{"formula": "BeZnS2", "sg": "Cm", "case": "(11-20) surface, 7.2 Å film", "xc": "WC", "electron affinity [eV]": 3.1}